Calculated properties

Rb2ZrBr6 (Fm-3m)
functional: HSE06 hybrid DFT
computed minimum direct band gap: 3.77 eV

Na2ZrS3 (C2/m)
functional: HSE06 hybrid DFT
computed minimum direct band gap: 2.85 eV

ThNBr (P4/nmm)
functional: HSE06 hybrid DFT
computed minimum direct band gap: 3.86 eV

ZnAl2S4 (zinc thioaluminate) (Pmm2, orthorhombic)
functional: HSE06 hybrid DFT
computed minimum direct band gap: 3.19 eV

Hg3PbSi2F18 (P-3, trigonal)
functional: HSE06+D3
computed minimum direct band gap: 4.12 eV
density ρ: 6.11 g/cm³
ΔE vs. competing phases: 1 meV/atom

Ba4NTe2F (P4mm)
functional: HSE06 hybrid DFT
computed minimum direct band gap: 1.26 eV

rock-salt barium telluride
functional: HSE06 hybrid DFT
computed minimum direct band gap: 2.71 eV

Cu2PbSiS4 (Pmn21, orthorhombic)
functional: HSE06 hybrid DFT
computed minimum direct band gap: 2.59 eV